{"compound": "H-decorated Σ9 (221)[11̄0] symmetric tilt grain boundary in fcc Ir", "system": "interstitially segregated, 2.25 solute atoms per square nanometre", "method": "PBEsol + SOC + Landauer transport", "remark": "the same calculation in r2SCAN missed its lab check on pure metals' clean boundaries; may not be converged", "excess specific resistance relative to the clean boundary [fΩ m²]": 0.022, "area-normalized resistance [fΩ m²]": 0.693, "R̄ [%]": 56.5, "G/A (Landauer) [×10¹⁵ S/m²]": 0.8143}
{"compound": "silicon at the Σ11 [11̄0](113) symmetrical tilt grain boundary in body-centered cubic tungsten", "system": "occupying W lattice sites, 3.0 solutes per nm²", "method": "PBEsol + Landauer transport", "remark": "the same calculation in r2SCAN missed its lab check on pure metals' clean boundaries; the functionals differ widely on the added resistance; may not be converged", "excess specific resistance relative to the clean boundary [fΩ m²]": 0.27, "area-normalized resistance [fΩ m²]": 1.51, "R̄ [%]": 58.6, "G/A (Landauer) [×10¹⁵ S/m²]": 0.3885}